First-principles data

[r2SCAN+D4] ClH4N phase III: ⟨ε_∞⟩ = 2.740, static refractive index n(0) averaged over directions = 1.655, birefringence (n_e − n_o) = 0.000 [observed: ClH4N (CsCl type, Pm-3m): electronic permittivity 2.62; ClH4N (salammoniac, Pm-3m): refractive index 1.6426 (at 589 nm)]